First-principles data

With r2SCAN, we obtain for Ba2Y(BO3)2Cl (No. 11) an electron density of states mass of 1.3 m_e, an effective density of conduction states at 300 K of 3.6e+19 per cm³, a distance to the next conduction band of 0.03 eV, a hole mass of 3.4 m_e, a hole density of states mass of 3.7 m_e and an effective density of valence states at 300 K of 1.8e+20 per cm³.
Calculations on stannite Ag2CdGeSe4 with r²SCAN+rVV10 yield an electron density of states mass of 0.064 m_e, an effective density of conduction states at 300 K of 4.1e+17 per cm³, a distance to the next conduction band of 2.13 eV, a hole mass of 0.71 m_e, a hole density of states mass of 1.4 m_e and an effective density of valence states at 300 K of 4.2e+19 per cm³.
With r2SCAN, we obtain for KSrNpO4 (No. 107) an electron density of states mass of 4.0 m_e, an effective density of conduction states at 300 K of 2e+20 per cm³, a distance to the next conduction band of its spin of 0.06 eV, a distance to the conduction bottom of the other spin of 0.41 eV, a hole mass of 2.7 m_e and a hole density of states mass of 2.6 m_e.
With r²SCAN+rVV10, we obtain for LiTl3Te2Se6 (No. 12) an electron density of states mass of 0.21 m_e, an effective density of conduction states at 300 K of 2.3e+18 per cm³, a distance to the next conduction band of 0.50 eV, a hole mass of 0.21 m_e, a hole density of states mass of 0.27 m_e and an effective density of valence states at 300 K of 3.5e+18 per cm³.